compound & space group & system & functional & remark & result \\
\hline
3C-SiC & F-43m & P on Si's site next to a vacancy of C, in its lowest form at each charge & DD-r2SCAN & not checked against measurements & minimum principal component of the elastic dipole tensor, charge state +1, Fermi level at the valence band maximum (positive for expansion) -12.2 eV; median eigenvalue of P$_{ij}$ for q = +1 and E$_{F}$ = E$_{v}$ (positive = lattice expansion) -12.2 eV; most positive principal value of the elastic dipole tensor for charge state +1, Fermi level pinned at the VBM (positive for an expansive defect) 15.4 eV \\
monoclinic hafnium dioxide & - & Ti–F defect pair (Ti$_{\mathrm{Hf}}$–F$_{\mathrm{O}}$), in its lowest form at each charge & HSE06 & the supercell may bias an open shell's anisotropy; not checked against measurements & minimum principal component of the elastic dipole tensor, charge state -1, Fermi level at the valence band maximum (positive for expansion) -0.5 eV; median eigenvalue of P$_{ij}$ for q = -1 and E$_{F}$ = E$_{v}$ (positive = lattice expansion) 1.4 eV; most positive principal value of the elastic dipole tensor for charge state -1, Fermi level pinned at the VBM (positive for an expansive defect) 6.8 eV \\
third transition state in the aqueous cleavage of the Si-O bond of Si(CH2Cl)(OH)2-OSiH3 (a cluster model of a low-k film or a silane's monolayer) by HF & - & 3 further explicit waters, etchant at 1 mol/L, associative path; at this point: Si-O breaks & ωB97M-V/SMD//B3LYP-D4 & - & Wiberg bond order (WBO) of the silicon–oxygen bond to the leaving group 0.19; charge of the central Si in Knizia's intrinsic atomic orbital scheme 1.86 e; IAO atomic charge on the departing O atom -0.88 e \\
Zr-doped CaTiO$_{3}$ perovskite (6 Zr replacing Ti per 8 f.u.) & - & one quasi-random cell, stress-free, space group P21, pseudocubic axes a ≤ b ≤ c, single domain at 0 K and fixed strain & LDA & not checked against measurements; the cell is polar, so this may be a frozen ferroelectric's response; r2SCAN+rVV10 overestimates undoped CaTiO3's permittivity & c-axis relative permittivity between −1 and +1 MV/cm 44.2; induced polarization at 1 MV/cm in the stiffer direction along the c axis 3.82 μC/cm²; dielectric energy density at 1 MV/cm along the stiffer of the ±c directions 1.92 J/cm³; induced dipole moment per unit volume at 1 MV/cm along +c or −c, whichever is dielectrically softer 3.83 μC/cm²; U$_{stored}$ (E = 1 MV/cm, E ∥ c, softer polarity) 1.91 J/cm³ \\
reaction CH3C(CH2)C(CH3)CH2O* → dmbd* + O* on Ru(10-15) & - & dmbd: 2,3-dimethylbutadiene & optB88-vdW//rev-vdW-DF2 & the same calculation in rev-vdW-DF2 missed its lab check & E$_{TS}$ − E$_{IS}$, with the adsorbed reactant as initial state 0.74 eV \\
magnesia & - & substitutional Pt on the Mg site, in its lowest form at each charge & HSE06 & the supercell may bias an open shell's anisotropy; not checked against measurements & ΔE$_{f}$ (q = +1, E$_{F}$ = E$_{VBM}$) at a hydrostatic volume change ΔV/V$_{0}$ = -1.5% 81 meV; ΔE$_{f}$ (q = +1, E$_{F}$ = E$_{VBM}$) at a hydrostatic volume change ΔV/V$_{0}$ = +1.5% -77 meV; formation energy relative to the unstrained crystal at -2% biaxial strain in the (001) plane, most stable orientation, defect charge +1, Fermi energy at the valence band edge 41 meV; formation energy relative to the unstrained crystal at +2% biaxial strain in the (001) plane, most stable orientation, defect charge +1, Fermi energy at the valence band edge -180 meV; change in defect formation energy at -1% strain under uniaxial stress along [110] for charge state +1, most favorable orientation, Fermi level at the VBM 26 meV; change in defect formation energy at +1% strain under uniaxial stress along [110] for charge state +1, most favorable orientation, Fermi level at the VBM -10 meV \\
surface reaction HF* → F* + H* on the Si-terminated MnP-type RhSi(011) surface (axes b < a < c) & - & - & rev-vdW-DF2 & this method missed its lab check & E$_{TS}$ − E$_{IS}$, with the adsorbed reactant as initial state 0.12 eV; transition-state energy referenced to the vapor-phase reactant -0.19 eV \\
orthorhombic NiYGe$_{2}$ & No. 63 & r2SCAN structure, axes a < c < b & PBEsol + Boltzmann transport with a constant mean free path & not checked against measurements & orbital contribution to the transverse MR ratio (3-axis avg., B·λ = 100 T·nm) 2.4 %; orbital contribution to the transverse MR ratio (3-axis avg., B·λ = 1000 T·nm) 50 %; relative resistivity change from orbital motion in a longitudinal magnetic field, averaged over three axes at Bℓ = 100 T nm 0.93 %; relative resistivity change from orbital motion in a longitudinal magnetic field, averaged over three axes at Bℓ = 1000 T nm 17 % \\
bare CoSi$_{2}$(111) slab whose topmost trilayer is Si–Co–Si & - & surface Co atom (bonded to 7 Si, and to C of the adsorbate; 0.3 Å below the adsorbate-free surface's top heavy atom) beside intact adsorbed CO, coverage 0.91 per nm² & r2SCAN+rVV10 & - & minimum bond distance r$_{min}$(Co–Si) 2.30 Å; d$_{max}$(Co–Si) 2.56 Å; cobalt–carbon bond distance to the adsorbate 1.74 Å \\
gas-phase reaction Ni(dmamp)2 + H2 → NiH(dmamp) + Hdmamp & - & dmamp: 1-dimethylamino-2-methyl-2-propoxo & transition-state theory on r2SCAN-D4//PBE0-D3(BJ) & not checked against measurements; the saddle lies below the separated products; a ground state's spin is unsure; the program warned about an electronic state; the products need a change of spin; oxidative addition wasn't searched & log10(k′/s⁻¹), with k′ the pseudo-first-order rate constant at 100 Pa co-reactant and 200 °C -9.3; log10(k′/s⁻¹), with k′ the pseudo-first-order rate constant at 100 Pa co-reactant and 300 °C -6.9; log10(k′/s⁻¹), with k′ the pseudo-first-order rate constant at 100 Pa co-reactant and 400 °C -5.3 \\
β-Si3N4(0001) with 6.0 NH2 and 6.0 NH per nm² & - & reaction N-H* + MoCl5 → N-MoCl4* + HCl (first ligand exchange), 1.50 nm² cell & transition-state theory on HSE06-D3(BJ)//r2SCAN+rVV10 & r2SCAN+rVV10 missed its lab check on barriers; a lower path may exist & log10(k/s⁻¹) from the adsorbed state at 100 °C 9.9; log10(k/s⁻¹) from the adsorbed state at 200 °C 10.3; log10(k/s⁻¹) from the adsorbed state at 300 °C 10.5; log10(k/s⁻¹) from the adsorbed state at 400 °C 10.7 \\
second intermediate in the aqueous cleavage of the Si-Si bond of SiH2(OH)-SiH3 (a cluster model of silicon) by HF & - & 3 further explicit waters, etchant at 1 mol/L, associative path; at this point: with the bond broken and a new group on the center & B3LYP-D4/C-PCM & - & Si-Si bond distance (bond to the leaving group) 4.166 Å; interatomic distance between Si and F in the new bond 1.641 Å; ∠(new ligand–central atom–leaving group) 95 degrees \\
a-In-Zn-O (cation ratio In:Zn = 5:1) & - & In atom (bonded to 6 O; 3.99 Å from the defect) at an O vacancy holding one H (charge +1; as H on metal; the missing O was bonded to 3 In and 1 Zn; nearest metals In at 2.0 Å, Zn at 2.5 Å, In at 2.6 Å, In at 2.8 Å and In at 3.0 Å) & r²SCAN & such values missed their lab check, which had only other elements; a learned potential made the glass & ¹¹⁵In quadrupolar coupling constant C_Q -193 MHz; quadrupolar asymmetry 0.22 \\
organosilicate glass (SiCOH) with CH3/Si = 1/3 (Si$_{30}$C$_{10}$O$_{55}$H$_{30}$ model) & - & reaction Si-O + HCl → Si-Cl + H-O of one molecule with one Si-O bond, at one 1.63 Å bond picked as typical, with the attacked Si bonded to 3 O and 1 C, and the leaving O to 2 Si at an angle of 144° to the bond & r2SCAN on r2SCAN+rVV10 geometries & barely checked against measurements; the glass is a bond-switching model; probably about 0.2 eV too low, to judge by coupled cluster on molecules; the highest of 2 saddles & transition-state energy relative to the gas-phase molecule and pristine glass 1.89 eV; activation energy relative to the molecule's lowest-energy state next to the bond 1.38 eV \\
low-density amorphous InGaZnO$_{4}$ (4.75 g/cm³) & - & O atom (bonded to 1 Ga and 3 Zn; 3.54 Å from the defect) at interstitial H (charge -1; as a hydroxyl; nearest metals Zn at 2.5 Å, Zn at 2.5 Å, Zn at 3.2 Å, Ga at 3.6 Å and In at 3.6 Å) & r²SCAN & not checked against measurements; a learned potential made the glass; metals trap two of the electrons, and in HSE06 such forms are almost never as stable as charge +1; without the cell's charged background, about 0.2 eV higher per unit of positive charge; with the core hole its sign may differ & O 1s XPS binding energy shift (initial-state approximation) referenced to the mean of all O sites in the defect-free film -0.26 eV; initial-state O 1s core-level binding energy shift relative to the same atom in the defect-free structure -0.12 eV \\
a-In-Ga-Zn-O (In:Ga:Zn = 2:1:3) containing an H_i defect & - & charge -1, with H bonded to In at 1.75 Å, and 2.44 Å from the nearest O & r²SCAN & a learned potential made the glass; this method's wavenumbers just missed their lab check & frequency of the highest harmonic H mode 1643 cm^-1; net atomic charge of H from Bader analysis -0.38 e \\